DFT results

We ran r²SCAN on an In atom (bonded to 5 O; 3.86 Å from the defect) at an O vacancy with one H 2.6 Å away (charge -1; as H on metal; the missing O was bonded to 2 In and 1 Zn; the metals nearest to the vacant site are Zn at 1.7 Å, In at 1.7 Å, In at 1.9 Å, In at 3.2 Å and Zn at 3.7 Å) in In-Zn-O in the amorphous phase (In:Zn at. ratio 1:2) (remark: such values missed their lab check, which had only other elements; a learned potential made the glass; metals trap two of the electrons, and in HSE06 such forms are almost never as stable as charge +1) and found that its ¹¹⁵In quadrupole coupling C_Q (eQV_zz/h) is 189 MHz and its electric-field-gradient (EFG) asymmetry η is 0.43.

When an In atom (bonded to 4 O and 1 H; to 6 O without the defect; 2.02 Å from the defect) at an O vacancy holding one H (charge -1; as H on metal; the missing O was bonded to 4 In; nearest metals In at 1.8 Å, In at 2.1 Å, In at 2.5 Å, In at 2.5 Å and Ga at 3.4 Å) in In-Ga-Zn oxide (amorphous, 4:1:1 metal atomic ratio) is calculated with HSE06 on r²SCAN geometries (remark: such values missed their lab check, which had only other elements; a learned potential made the glass; it may ionize in a larger cell; metals trap two of the electrons, and in HSE06 such forms are almost never as stable as charge +1; the sign means little, as η is near 1), the ¹¹⁵In quadrupole coupling C_Q (eQV_zz/h) is -136 MHz.

We ran LAK on r²SCAN geometries on an In atom (bonded to 5 O at 2.08 to 2.26 Å) (the higher in coupling of 2 such) in In-Ga-O in the amorphous phase (In:Ga at. ratio 1:1) (defect-free, quenched sample 8) (remark: such values missed their lab check, which had only other elements; a learned potential made the glass) and found that its ¹¹⁵In quadrupole coupling C_Q (eQV_zz/h) is 238 MHz.

We ran r²SCAN with semicore states on an In atom (bonded to 6 O at 2.03 to 2.28 Å) in In-Ga-O in the amorphous phase (In:Ga at. ratio 2:1) (defect-free, quenched sample 8) (remark: such values missed their lab check, which had only other elements; a learned potential made the glass) and found that its ¹¹⁵In quadrupole coupling C_Q (eQV_zz/h) is -248 MHz.

We ran LAK on r²SCAN geometries on an In atom (bonded to 6 O; 3.28 Å from the defect) at interstitial H (charge +1; as a hydroxyl; nearest metals In at 2.5 Å, In at 2.5 Å, In at 2.7 Å, Zn at 3.0 Å and In at 3.3 Å) in amorphous In-Ga-Zn oxide (In:Ga:Zn = 2:1:2) (remark: such values missed their lab check, which had only other elements; a learned potential made the glass) and found that its ¹¹⁵In quadrupole coupling C_Q (eQV_zz/h) is -143 MHz.

We ran LAK on r²SCAN geometries on an In atom (bonded to 6 O; 2.83 Å from the defect) at two interstitial H from a split H2 (charge 0; as one H on metal and a hydroxyl; the metals nearest to either H are In at 1.8 Å, Zn at 2.3 Å, In at 2.6 Å, In at 2.8 Å and In at 3.2 Å) in In-Zn-O in the amorphous phase (In:Zn at. ratio 5:1) (remark: such values missed their lab check, which had only other elements; a learned potential made the glass; the sign means little, as η is near 1) and found that its ¹¹⁵In quadrupole coupling C_Q (eQV_zz/h) is 234 MHz.

We ran r²SCAN on an In atom (neighbours O at 2.00, 2.06, 2.07 and 2.14 Å; nearest metal Zn at 3.34 Å; 2.29 Å from the defect) at an O vacancy (charge +2; the missing O was bonded to 1 In, 1 Ga and 1 Zn; nearest metals Zn at 1.8 Å, In at 2.3 Å, Ga at 2.5 Å, Ga at 3.5 Å and In at 4.0 Å) in low-density amorphous InGaZnO<sub>4</sub> (5.24 g/cm³) (remark: such values missed their lab check, which had only other elements; a learned potential made the glass; includes a lasting rearrangement of the glass; the sign means little, as η is near 1) and found that its ¹¹⁵In quadrupole coupling C_Q (eQV_zz/h) is -263 MHz and its electric-field-gradient (EFG) asymmetry η is 0.96.

When an In atom (bonded to 5 O at 2.08 to 2.19 Å) in In-Zn-O in the amorphous phase (In:Zn at. ratio 1:1) (defect-free, quenched sample 5) is calculated with r²SCAN with semicore states (remark: such values missed their lab check, which had only other elements; a learned potential made the glass), the ¹¹⁵In quadrupole coupling C_Q (eQV_zz/h) is 199 MHz.

We ran r²SCAN on an In atom (bonded to 6 O; 3.57 Å from the defect) at interstitial H (charge +1; as a hydroxyl; nearest metals In at 2.5 Å, In at 2.6 Å, Ga at 2.6 Å, Zn at 2.7 Å and In at 2.7 Å) in In-Ga-Zn oxide (amorphous, 2:1:3 metal atomic ratio) (remark: such values missed their lab check, which had only other elements; a learned potential made the glass) and found that its ¹¹⁵In quadrupole coupling C_Q (eQV_zz/h) is 229 MHz and its electric-field-gradient (EFG) asymmetry η is 0.32.

When an In atom (with a share of the trapped electrons; neighbours O at 2.10, 2.28 and 2.33 Å; H at 1.86 Å; nearest metal Ga at 2.60 Å; 1.84 Å from the defect) at an O vacancy with one H 2.3 Å away (charge -1; as H on metal; the missing O was bonded to 2 In and 2 Ga; the metals nearest to the vacant site are In at 1.8 Å, Ga at 2.2 Å, In at 2.4 Å, Ga at 2.4 Å and In at 2.8 Å) in In-Ga-Zn oxide (amorphous, 3:2:1 metal atomic ratio) is calculated with LAK on r²SCAN geometries (remark: such values missed their lab check, which had only other elements; a learned potential made the glass; metals trap two of the electrons, and in HSE06 such forms are almost never as stable as charge +1), the ¹¹⁵In quadrupole coupling C_Q (eQV_zz/h) is -391 MHz and the electric-field-gradient (EFG) asymmetry η is 0.40.

We ran r²SCAN with semicore states on an In atom (bonded to 6 O at 2.10 to 2.28 Å) (the lower in coupling of 2 such) in amorphous In<sub>2</sub>O<sub>3</sub> (defect-free, quenched sample 7) (remark: such values missed their lab check, which had only other elements; a learned potential made the glass) and found that its ¹¹⁵In quadrupole coupling C_Q (eQV_zz/h) is -155 MHz.

When an In atom (bonded to 5 O; 3.11 Å from the defect) at interstitial H (charge +1; as a hydroxyl; nearest metals Zn at 2.3 Å, In at 2.6 Å, Ga at 2.8 Å, Zn at 2.9 Å and Ga at 2.9 Å) in In-Ga-Zn oxide (amorphous, 1:3:2 metal atomic ratio) is calculated with HSE06 on r²SCAN geometries (remark: such values missed their lab check, which had only other elements; a learned potential made the glass; includes a lasting rearrangement of the glass; the sign means little, as η is near 1), the ¹¹⁵In quadrupole coupling C_Q (eQV_zz/h) is -258 MHz.

We ran r²SCAN with semicore states on an In atom (bonded to 5 O at 2.11 to 2.23 Å) in In-Zn-O in the amorphous phase (In:Zn at. ratio 2:1) (defect-free, quenched sample 3) (remark: such values missed their lab check, which had only other elements; a learned potential made the glass) and found that its ¹¹⁵In quadrupole coupling C_Q (eQV_zz/h) is 294 MHz.

We ran LAK on r²SCAN geometries on an In atom (bonded to 6 O at 2.13 to 2.33 Å) (the higher in coupling of 2 such) in In-Ga-O in the amorphous phase (In:Ga at. ratio 3:1) (defect-free, quenched sample 6) (remark: such values missed their lab check, which had only other elements; a learned potential made the glass) and found that its ¹¹⁵In quadrupole coupling C_Q (eQV_zz/h) is -104 MHz.

We ran r²SCAN on an In atom (bonded to 4 O; 3.06 Å from the defect) at interstitial H (charge +1; as a hydroxyl; nearest metals In at 2.5 Å, Ga at 2.5 Å, Zn at 2.9 Å, In at 2.9 Å and In at 3.1 Å) in In-Ga-Zn oxide (amorphous, 5:1:3 metal atomic ratio) (remark: such values missed their lab check, which had only other elements; a learned potential made the glass; includes a lasting rearrangement of the glass) and found that its ¹¹⁵In quadrupole coupling C_Q (eQV_zz/h) is 250 MHz and its electric-field-gradient (EFG) asymmetry η is 0.62.

We ran LAK on r²SCAN geometries on an In atom (bonded to 5 O at 2.11 to 2.23 Å) in In-Ga-Zn oxide (amorphous, 10:1:1 metal atomic ratio) (defect-free, quenched sample 7) (remark: such values missed their lab check, which had only other elements; a learned potential made the glass) and found that its ¹¹⁵In quadrupole coupling C_Q (eQV_zz/h) is 319 MHz.

We ran HSE06 on r²SCAN geometries on an In atom (bonded to 5 O; 3.74 Å from the defect) at interstitial H (charge +1; as a hydroxyl; nearest metals In at 2.5 Å, Ga at 2.6 Å, Zn at 2.6 Å, In at 2.6 Å and In at 2.7 Å) in In-Ga-Zn oxide (amorphous, 3:1:1 metal atomic ratio) (remark: such values missed their lab check, which had only other elements; a learned potential made the glass) and found that its ¹¹⁵In quadrupole coupling C_Q (eQV_zz/h) is 354 MHz.

When an In atom (bonded to 6 O at 2.09 to 2.26 Å) in In-Ga-O in the amorphous phase (In:Ga at. ratio 1:2) (defect-free, quenched sample 6) is calculated with LAK on r²SCAN geometries (remark: such values missed their lab check, which had only other elements; a learned potential made the glass), the ¹¹⁵In quadrupole coupling C_Q (eQV_zz/h) is 153 MHz.

When an In atom (bonded to 5 O at 2.06 to 2.30 Å) in In-Ga-Zn oxide (amorphous, 1:2:1 metal atomic ratio) (defect-free, quenched sample 7) is calculated with r²SCAN with semicore states (remark: such values missed their lab check, which had only other elements; a learned potential made the glass), the ¹¹⁵In quadrupole coupling C_Q (eQV_zz/h) is 249 MHz.

We ran LAK on r²SCAN geometries on an In atom (bonded to 6 O at 2.07 to 2.33 Å) in In-Zn-O in the amorphous phase (In:Zn at. ratio 1:3) (defect-free, quenched sample 5) (remark: such values missed their lab check, which had only other elements; a learned potential made the glass) and found that its ¹¹⁵In quadrupole coupling C_Q (eQV_zz/h) is -162 MHz.

When an In atom (bonded to 6 O at 2.04 to 2.35 Å) in In-Ga-Zn oxide (amorphous, 1:4:1 metal atomic ratio) (defect-free, quenched sample 6) is calculated with r²SCAN with semicore states (remark: such values missed their lab check, which had only other elements; a learned potential made the glass; the sign means little, as η is near 1), the ¹¹⁵In quadrupole coupling C_Q (eQV_zz/h) is -188 MHz.

We ran LAK on r²SCAN geometries on an In atom (bonded to 6 O; 3.54 Å from the defect) at interstitial H (charge -1; as H on metal; nearest metals Zn at 1.6 Å, Zn at 1.9 Å, Ga at 2.5 Å, Zn at 2.6 Å and Ga at 3.0 Å) in In-Ga-Zn oxide (amorphous, 1:1:2 metal atomic ratio) (remark: such values missed their lab check, which had only other elements; a learned potential made the glass; usually not the lowest form at this charge) and found that its ¹¹⁵In quadrupole coupling C_Q (eQV_zz/h) is -153 MHz.

When an In atom (bonded to 5 O; 2.88 Å from the defect) at an O vacancy holding two H (charge +2; as one H on metal and a hydroxyl; the missing O was bonded to 1 In and 2 Zn; nearest metals Zn at 1.9 Å, Zn at 2.0 Å, In at 2.2 Å, Zn at 2.7 Å and Zn at 3.1 Å) in amorphous In-Ga-Zn oxide (In:Ga:Zn = 5:1:6) is calculated with LAK on r²SCAN geometries (remark: such values missed their lab check, which had only other elements; a learned potential made the glass), the ¹¹⁵In quadrupole coupling C_Q (eQV_zz/h) is 279 MHz.

When an In atom (bonded to 6 O; 3.76 Å from the defect) at an O vacancy holding one H (charge -1; as H on metal; the missing O was bonded to 2 In and 1 Ga; nearest metals In at 1.8 Å, In at 1.8 Å, Ga at 2.1 Å, In at 3.1 Å and Ga at 3.2 Å) in In-Ga-Zn oxide (amorphous, 4:2:3 metal atomic ratio) is calculated with r²SCAN (remark: such values missed their lab check, which had only other elements; a learned potential made the glass; it may ionize in a larger cell; metals trap two of the electrons, and in HSE06 such forms are almost never as stable as charge +1), the ¹¹⁵In quadrupole coupling C_Q (eQV_zz/h) is -123 MHz and the electric-field-gradient (EFG) asymmetry η is 0.51.